Simulation summary

r2SCAN+U predicts that WBaF<sub>7</sub> in #14 has a Ba-site V<sub>zz</sub> of -10.1 ×10²¹ V/m², an asymmetry parameter of the electric field gradient at Ba of 0.79, an absolute value of the nuclear quadrupole coupling constant of barium of 57.7 MHz, a maximum barium nuclear quadrupole resonance (NQR) frequency of 31.7 MHz, a W-site V<sub>zz</sub> of 25.8 ×10²¹ V/m² and an asymmetry parameter of the electric field gradient at W of 0.48.
r2SCAN meta-GGA gives ZnZr<sub>2</sub>As in #11 a ⟨V<sub>Bader</sub>⟩(Zr) of 16.0 Å³, a ⟨V<sub>Bader</sub>⟩(Zn) of 19.1 Å³ and a ⟨V<sub>Bader</sub>⟩(As) of 23.1 Å³.
r2SCAN meta-GGA predicts that IrNiMg<sub>2</sub>As<sub>2</sub> in #72 has a net magnetization of 0.0 Bohr magnetons per atom.
r2SCAN meta-GGA predicts that LuAgRb<sub>2</sub>F<sub>6</sub> in #87 has an electron effective mass for density of states calculations of 0.54 m_0, an effective density of states in the conduction band at 300 K of 1e+19 per cm³, a splitting between the lowest and second-lowest conduction bands of 3.24 eV, an effective mass of holes of 4.4 m_0, a m*<sub>DOS</sub>,h of 14 m_0 and an effective density of states in the valence band at 300 K of 1.2e+21 per cm³.
r2SCAN+rVV10 predicts that Sr2SeBr2 in R-3m has an average Bader charge of Sr of 1.55 e, an average Bader charge of Se of -1.50 e and an average Bader charge of Br of -0.79 e.
r2SCAN meta-GGA predicts that Pt<sub>9</sub>CrHf<sub>2</sub> in #123 has a ρλ along the worst axis of 23.2 ×10⁻¹⁶ Ω m² and a current spin polarisation P of -2 %.
HSE06 hybrid DFT predicts that n = 2 Ruddlesden–Popper phase Al<sub>2</sub>Pr<sub>2</sub>SrO<sub>7</sub> (remark: 4f levels left out) has a calculated direct band gap of 4.96 eV.
r2SCAN+rVV10 gives ThCuCsSe<sub>3</sub> in #63 an electron effective mass for density of states calculations of 1.1 m_0, an effective density of states in the conduction band at 300 K of 2.8e+19 per cm³, a splitting between the lowest and second-lowest conduction bands of 0.17 eV, an effective mass of holes of 1.2 m_0, a m*<sub>DOS</sub>,h of 2.1 m_0 and an effective density of states in the valence band at 300 K of 7.4e+19 per cm³.